HfZr2Pd4As4 (Pm)
functional: DFT-r2SCAN
electron occupation of the 5d subshell per hafnium atom: 3.0
normalized first moment of the occupied Hf 5d projected density of states about EF: -3.16 eV
electron occupation of the 4d subshell per zirconium atom: 3.0
normalized first moment of the occupied Zr 4d projected density of states about EF: -2.96 eV
electron occupation of the 4d subshell per palladium atom: 9.2
normalized first moment of the occupied Pd 4d projected density of states about EF: -3.70 eV

Bi2ScRhO6 (P21/c)
functional: DFT-r2SCAN
electron occupation of the 4d subshell per rhodium atom: 7.3
mean energy of the filled rhodium 4d states measured from the valence band edge: -2.40 eV
electron occupation of the 2p subshell per oxygen atom: 5.0
mean energy of the filled oxygen 2p states measured from the valence band edge: -3.86 eV

MgNi5As3 (Cmcm)
functional: DFT-r2SCAN
electron occupation of the 3d subshell per nickel atom: 8.9
normalized first moment of the occupied Ni 3d projected density of states about EF: -2.19 eV
electron occupation of the 4s subshell per arsenic atom: 1.7
normalized first moment of the occupied As 4s projected density of states about EF: -12.33 eV
electron occupation of the 4p subshell per arsenic atom: 4.0
normalized first moment of the occupied As 4p projected density of states about EF: -4.82 eV

NiPd5 (Cmmm)
functional: DFT-r2SCAN
electron occupation of the 3d subshell per nickel atom: 8.6
normalized first moment of the occupied Ni 3d projected density of states about EF: -2.08 eV
electron occupation of the 4d subshell per palladium atom: 9.3
normalized first moment of the occupied Pd 4d projected density of states about EF: -2.75 eV

BaGe(IO3)6 (R3)
functional: DFT-r2SCAN
electron occupation of the 5p subshell per barium atom: 6.0
mean energy of the filled barium 5p states measured from the valence band edge: -10.43 eV
electron occupation of the 4s subshell per germanium atom: 0.6
mean energy of the filled germanium 4s states measured from the valence band edge: -8.47 eV
electron occupation of the 4p subshell per germanium atom: 1.0
mean energy of the filled germanium 4p states measured from the valence band edge: -5.43 eV

Y3ScGa12 (P4/mmm)
functional: DFT-r2SCAN
electron occupation of the 4d subshell per yttrium atom: 2.5
normalized first moment of the occupied Y 4d projected density of states about EF: -2.72 eV
electron occupation of the 3d subshell per scandium atom: 2.0
normalized first moment of the occupied Sc 3d projected density of states about EF: -2.18 eV
electron occupation of the 4s subshell per gallium atom: 1.1
normalized first moment of the occupied Ga 4s projected density of states about EF: -6.15 eV

SrPt2As2 (P4/nmm)
functional: DFT-r2SCAN
electron occupation of the 5d subshell per platinum atom: 9.0
normalized first moment of the occupied Pt 5d projected density of states about EF: -3.61 eV
electron occupation of the 4s subshell per arsenic atom: 1.7
normalized first moment of the occupied As 4s projected density of states about EF: -11.61 eV
electron occupation of the 4p subshell per arsenic atom: 3.7
normalized first moment of the occupied As 4p projected density of states about EF: -4.23 eV

C7H6Cl2N2O (P21/c)
functional: r2SCAN+rVV10
electron occupation of the 2p subshell per nitrogen atom: 3.7
mean energy of the filled nitrogen 2p states measured from the valence band edge: -4.78 eV
electron occupation of the 3p subshell per chlorine atom: 5.1
mean energy of the filled chlorine 3p states measured from the valence band edge: -2.88 eV

Mg6Pt2Au (P-3m1)
functional: DFT-r2SCAN
electron occupation of the 5d subshell per platinum atom: 9.5
normalized first moment of the occupied Pt 5d projected density of states about EF: -3.22 eV
electron occupation of the 5d subshell per gold atom: 9.8
normalized first moment of the occupied Au 5d projected density of states about EF: -5.22 eV

Cu2Au8Ge (Immm)
functional: DFT-r2SCAN
electron occupation of the 4p subshell per germanium atom: 3.0
normalized first moment of the occupied Ge 4p projected density of states about EF: -4.34 eV

C10H12O3N2 (P1)
functional: r2SCAN+rVV10
electron occupation of the 2p subshell per nitrogen atom: 3.6
mean energy of the filled nitrogen 2p states measured from the valence band edge: -4.56 eV

C16H8BrClF3NO (P-1)
functional: r2SCAN+rVV10
electron occupation of the 2p subshell per nitrogen atom: 3.6
mean energy of the filled nitrogen 2p states measured from the valence band edge: -4.36 eV
electron occupation of the 4p subshell per bromine atom: 5.0
mean energy of the filled bromine 4p states measured from the valence band edge: -3.19 eV
electron occupation of the 3p subshell per chlorine atom: 5.1
mean energy of the filled chlorine 3p states measured from the valence band edge: -3.78 eV